Calculated properties

When the reaction [C5H7O2]* + MoCl5 → Cl* + [C5H7O2]MoCl4* at a full inhibitor layer of acetylacetone (enol) (bound by Hacac + OH* → C5H7O2* + H2O; 3.3 per nm²) on amorphous HfO2 with 6.7 OH/nm² (1.19 nm² cell, gas at 10 Pa) is calculated with transition-state theory on optB88-vdW//r2SCAN+rVV10 (remark: not checked against measurements; an electron may have moved between the precursor and the surface; one patch of a glass that a learned potential made; the adsorbed precursor is ionized, so this holds only at about one per cell; the product can fall back, so it assumes a further step that takes 1 s; with estimated vibrations), the log10 of the net rate per site in s⁻¹, ignoring competing reactions (250 °C) is -13.8, the log10 of the net rate per site in s⁻¹, ignoring competing reactions (400 °C) is -13.8 and the log10 of the net rate per site in s⁻¹, ignoring competing reactions (550 °C) is -13.8.